DFT results

Compound  Space group  System  Theory  Result
ordered AlP0.5As0.5  P-4m2, tetragonal  same cell size and shape as Ga2PAs  PBEsol  lowest optical phonon at the zone centre (negative if imaginary) 81.88 cm⁻¹
KTiTe2  R3m, rhombohedral  -  PBEsol+DMFT  calculated band gap 0.00 eV